AlH(CH3)2 on NiAl(110) (Al/Ni termination) precovered by N,N′-diisopropylacetamidinate at 1.2 per nm², 1.64 nm² cell, iPr-amd: N,N'-diisopropylacetamidinate by rev-vdW-DF2 → minimum bond length from adsorbed-species aluminum to surface nickel 2.53 Å, shortest bond between an Al atom of the adsorbate and an Al atom of the surface 2.94 Å, minimum bond length from adsorbed-species hydrogen to surface nickel 1.55 Å, internal Al-C bond length of the adsorbate 2.00 Å, internal Al-H bond length of the adsorbate 1.91 Å